Computed values

formula  symmetry  system  theory  remark  result
formation of [Pb(C2O4)2]²⁻ from [Pb(C2O4)(H2O)2] and C2O4²⁻ with release of 2 H2O in aqueous solution  -  ligand, in any protonation state: oxalate  r2SCAN-D4/SMD//B3LYP-D4 with no outer waters  the same calculation in ωB97M-V/SMD missed its lab check; the method's mean absolute error on like measurements is 10.1 log units  log K for binding at 25 °C 8.5
interstitial O near the a-HfO2/a-In2O3 interface  -  5.0 Å deep in amorphous In2O3 measured from interface 2, +2 state with 2 In and 1 O neighbours, -2 state with 3 In neighbours, EF = E_VBM of a-In2O3, relative to free O2 molecules  HISS  one site in one model; its depth differs with its charge; not checked against measurements  defect formation energy E_f for q = +2 -3.33 eV
free-standing (001) slab of tetragonal (P42/nmc) ZrO2 with 6 cation layers  -  indexing cell: 3.6 × 3.6 × 5.2 Å, surface substitution: O → 2 F, count on each face: 1 per 26 Å² cell  r2SCAN on r2SCAN+rVV10 geometries  not checked against measurements; the film left that phase as it relaxed, and what it became depends on the search  excess energy normalised to surface area, averaged over both sides, taking the crystal and free HF and H2O at 0 K as zero -0.307 J/m²; E_rel w.r.t. bulk monoclinic P21/c, HF(g) and H2O(g) at 0 K -2.7 meV per cation
C  #227  Zn interstitial (Zn_i)  DD-RSH-CAM  a lower state may be missing; this method missed its lab check  transition level ε(+2/0) measured from the VBM 1.80 eV; transition level ε(+2/0) measured down from the CBM 3.76 eV